DFT results

SrZn2P2 in P-3m1, at 3 GPa by vdW-DF-C09 → mean atomic volume 19 Å³/atom